Calculated properties

H interstitial in amorphous In-Al-Zn-O (In:Al:Zn = 3:1:2) (avg. over sites) was studied in HSE06 + transition-state theory with r²SCAN prefactors (remark: a learned potential made the glass; not checked against measurements; in r2SCAN it would probably ionise first at some sites), where its log10 k_hop(100 °C) in s⁻¹, minimum-Ea H migration between metal cations, defect charge -1 equals 2.9, its log10 k_hop(250 °C) in s⁻¹, minimum-Ea H migration between metal cations, defect charge -1 equals 5.8 and its log10 k_hop(400 °C) in s⁻¹, minimum-Ea H migration between metal cations, defect charge -1 equals 7.4.

the reactant complex of the gas-phase ligand exchange ScH2Br + BH3 → ScH3 + BH2Br (singlet) was studied in ωB97X-D3(BJ), where its H-B Mayer bond order (extra bond between the reactants) equals 0.68 and its sum of Hirshfeld charges on the atoms of the first reactant equals 0.19 e.

Within r²SCAN ΔSCF on r²SCAN+rVV10 geometries, a surface Hf atom (bonded to 6 O and H; 1.0 Å below the adsorbate-free surface's top heavy atom) beside reacted Si2H6 (split into H5Si2 (on Hf and O) and H (on Hf)) on clean monoclinic HfO2(001) surface (adsorption density 0.95 nm⁻²) (remark: its lab check passed, but had no case like this; the surface is metastable, as it has a lower form; its calibration, in a metal, may not carry over; other products may be lower; less sure for a transition metal in a compound) is found to have a Hf 4f7/2 core ionization energy (relative to the vacuum level of the surface with no adsorbate, calibrated using one experimental peak) of 21.88 eV.

The band of the C-C stretch of CH3 bonded to C (the 3rd highest in wavenumber of 4 such; one mode per cell) at the reacting site after the step SiH3(NiPr2) → SiH3* + NiPr2* on clean Ru(0001) surface (in-plane cell area of 1.0 nm²) was studied in r²SCAN+rVV10 (remark: the product may have lower forms), where its avg. bond length (stretching bonds) equals 1.529 Å, its Cartesian IFC between the bonded atoms in the bond direction equals 16.1 eV/Å² and its relative contribution of the named vibration to the band equals 65 %.